DFT results

[r2SCAN+rVV10//rev-vdW-DF2] HCOO adsorbed on Mo(110) precovered with 1.7 PhEt per nm², 1.75 nm² cell, PhEt: ethylbenzene (remark: the same calculation in rev-vdW-DF2 missed its lab check on clean surfaces; the search may have missed a lower arrangement of the layer; the clean surface's cell may differ in width): ΔΔE_ads vs. clean surface (positive = weaker binding) = -0.12 eV
[rev-vdW-DF2] CH3O adsorbed on the Ru(0001) surface with 1.9 preadsorbed EtCp ligands per nm², simulation cell of 1.59 nm² in the surface plane (remark: this method missed its lab check on clean surfaces; the clean surface's cell may differ in width): ΔΔE_ads vs. clean surface (positive = weaker binding) = 0.16 eV